Simulation summary

We ran transition-state theory on r²SCAN+rVV10 (no better than guessing on published processes) on the initial uptake of bis(cyclopentadienyl)dimethylhafnium with no inhibitor on bare Cu(111) versus amorphous Al2O3 with 7.2 OH per nm² (precursor at 10 Pa) (remark: this method missed its lab check on sticking probabilities; first steps on ideal surfaces, not a film's selectivity; one patch of a glass that a learned potential made; the limits are for a further step that takes 1 s or no time; the slab has a lower form; this approach missed its lab check on selectivity; uptake on Cu(111) may be too high) and found that its lower bound on log10 of the ratio of uptake rates, Cu(111) to Al2O3, at 150 °C is -7.4, its lower bound on log10 of the ratio of uptake rates, Cu(111) to Al2O3, at 250 °C is -8.1, its lower bound on log10 of the ratio of uptake rates, Cu(111) to Al2O3, at 350 °C is -6.9, its upper limit of log10 of the uptake rate on Cu(111) over that on Al2O3 at 150 °C is -2.7, its upper limit of log10 of the uptake rate on Cu(111) over that on Al2O3 at 250 °C is -3.0 and its upper limit of log10 of the uptake rate on Cu(111) over that on Al2O3 at 350 °C is -2.6.